DFT results

AuSrSi<sub>3</sub> (I4mm) by r2SCAN → E<sub>form</sub> -0.4 eV/atom
Ti<sub>3</sub>ZrH<sub>4</sub> (Pmmm) by r2SCAN → E<sub>form</sub> -0.4 eV/atom
CdTl<sub>2</sub>Se<sub>2</sub> (P-3m1) by r2SCAN+rVV10 → E<sub>form</sub> -0.5 eV/atom
AlCdCl<sub>4</sub> (P-1) by HSE06+D3 → E<sub>form</sub> -1.5 eV/atom
SrCdSn$_2$O$_6$ (R3, no. 146) by r2SCAN → E<sub>form</sub> -2.0 eV/atom
AlKSiO<sub>4</sub> (P31c) by r2SCAN → E<sub>form</sub> -3.0 eV/atom; vs observed: AlKSiO4 (kalsilite, P63): formation enthalpy = -2114.5 kJ/mol (298 K)
β-Cd<sub>3</sub>TeO<sub>6</sub> by r2SCAN → E<sub>form</sub> -1.3 eV/atom
Sc2H2O (P-3m1) by r2SCAN → E<sub>form</sub> -1.7 eV/atom
B3PS2 (R3m) by r2SCAN+rVV10 → E<sub>form</sub> -0.4 eV/atom
CuThLiP<sub>2</sub> (Pnma) by LDA → E<sub>form</sub> -0.9 eV/atom
K3BaVS5 (P63mc) by r2SCAN+rVV10 → E<sub>form</sub> -1.4 eV/atom
Ca<sub>2</sub>H<sub>2</sub>Br (P-3m1) by r2SCAN+rVV10 → E<sub>form</sub> -1.1 eV/atom
Cs2TlBiF6 (I4/m) by r2SCAN+rVV10 → E<sub>form</sub> -2.6 eV/atom
NbAlO<sub>4</sub> (F-43m) by r2SCAN → E<sub>form</sub> -3.0 eV/atom
CsSn2I5 (I4/mcm) by r2SCAN+rVV10 → E<sub>form</sub> -0.9 eV/atom
Ru<sub>2</sub>LaP<sub>2</sub> (I4/mmm) by r2SCAN → E<sub>form</sub> -1.2 eV/atom
Ga<sub>2</sub>Ca<sub>4</sub>As<sub>2</sub>S<sub>3</sub> (P-6m2) by r2SCAN → E<sub>form</sub> -1.7 eV/atom
ZrTeCl<sub>2</sub> (Imm2) by r2SCAN+D4 → E<sub>form</sub> -1.5 eV/atom
MoWO<sub>6</sub> (Pc) by r2SCAN → E<sub>form</sub> -2.2 eV/atom
Y<sub>2</sub>O<sub>6</sub> (R-3c) by r2SCAN+rVV10 → E<sub>form</sub> -2.3 eV/atom
Cs3Pb2I2Cl5 (I4/mmm) by r2SCAN+rVV10 → E<sub>form</sub> -1.7 eV/atom
Cd<sub>2</sub>Mg<sub>2</sub>KAs<sub>3</sub> (P-4m2) by r2SCAN → E<sub>form</sub> -0.6 eV/atom
3R-MoS<sub>2</sub> (R3m) by HSE06+D3 → E<sub>form</sub> -1.0 eV/atom; vs observed: MoS2 (P63/mmc): formation enthalpy = -276.1 kJ/mol (single crystal, 298 K)
NbInHg<sub>2</sub>S<sub>2</sub> (P-6m2) by r2SCAN+rVV10 → E<sub>form</sub> -0.6 eV/atom
SrCd(TeO$_3$)$_2$ (P1, no. 1) by r2SCAN → E<sub>form</sub> -1.6 eV/atom
CaAlSiN3 (Cc) by r2SCAN → E<sub>form</sub> -1.5 eV/atom
Be<sub>5</sub>Ca (P6/mmm) by r2SCAN → E<sub>form</sub> 0.1 eV/atom
LuThP2 (P4/mmm) by r2SCAN → E<sub>form</sub> -1.7 eV/atom
Cu3In2Al (P6/mmm) by PBEsol → E<sub>form</sub> 0.0 eV/atom
VCo3B4 (Pmm2) by r2SCAN → E<sub>form</sub> -0.4 eV/atom
CaNa<sub>2</sub>Te<sub>2</sub>O<sub>8</sub> (P2) by r2SCAN → E<sub>form</sub> -1.6 eV/atom
MgRb<sub>2</sub>Cl<sub>4</sub> (I4/mmm) by r2SCAN+rVV10 → E<sub>form</sub> -2.3 eV/atom